α-cristobalite SiO₂(101) with 4.9 single Si-OH groups per nm², reaction O-Mo(NMe2)3* → O-Mo(NMe2)(NMeCH2)* + HNMe2 (hydrogen transfer between ligands; following O-H* + Mo(NMe2)4 → O-Mo(NMe2)3* + HNMe2; the grafted Mo is bonded to one O of the surface), 1.63 nm² supercell | rev-vdW-DF2//r²SCAN+rVV10 (remark: not checked against measurements; a spin crossing wasn't calculated) | activation energy: 1.56 eV | reverse reaction barrier relative to the adsorbed product state: 0.88 eV | overall barrier height, largest energy difference between any state and a later, higher one, counting desorption: 1.62 eV
dimerized Si(100)-(2×1) surface saturated with one H atom per dimer atom, reaction BuSH → SBu* + H* (by S-H scission, opening one of the surface's Si-Si bonds; BuSH = butanethiol), surface cell area 1.18 nm² | HSE06-D3(BJ)//r²SCAN+rVV10 (remark: r2SCAN+rVV10 missed its lab check on barriers) | ΔE‡ (from the adsorbed state): 1.37 eV | apparent barrier (transition state vs. separated reactants): 0.87 eV